Simulation summary

Compound  Symmetry  System  Method  Remark  Result
RhPd₈(100) slab  I4/mmm  8.2 Å thick  WC  -  workfunction 4.7 eV
Zr₄Ir₄SiGe₃  Pm  -  DFT (r2SCAN)  -  bulk elastic modulus 200 GPa
TiCo(100) slab  Pnma  10.4 Å thick  HISS  -  workfunction 3.4 eV
AgZnGaSe3  Cm  (010) surface, 10.0 Å film  hybrid DFT (HSE06)  -  calculated energy band gap 2.3 eV
CaV₂O₅  Pmmn  Nb at the vanadium position, with 25% niobium  hybrid DFT (HSE06)  not the ground state; doubtful: the moment doesn't fit the electron count, so bands are partly filled on this k-mesh  calculated largest spacing between adjacent energy levels near the Fermi level 1.828 eV; calculated energy of the lowest unoccupied state relative to the highest occupied state 0.000 eV; net spin magnetisation per cell 2.502 μ_B; maximum spin magnetic moment on a single atom 1.227 μ_B
Cd₂SnGeP₃As  P1  -  PET-OMat-S+D3(BJ) (machine-learned potential)  -  cell volume per atom 24 Å³ per atom
Ru2AlSi  P4/mmm  Fe substituting for Ru, 1 in 16  DFT-PBEsol  -  density of states within about 0.4 eV of the Fermi energy 0.480 states/eV per atom
Hf₂V₃Co  R-3m  neutral interstitial B atom, supercell size: 24 atoms, reference: pure elements  hybrid DFT (HSE06)  doubtful: it includes the strain energy of another functional's geometry  energy of formation 0.2 eV